[r²SCAN-L] LiIrBi2O6 (space group No. 146), neutral native O interstitial, cell size N_atoms = 30: density of electronic states g(E) within roughly 0.4 eV on either side of the Fermi level = 0.393 states/eV per atom
[BEEF-vdW] ZnNbF6 (space group No. 149): density of electronic states g(E) within roughly 0.4 eV on either side of the Fermi level = 0.978 states/eV per atom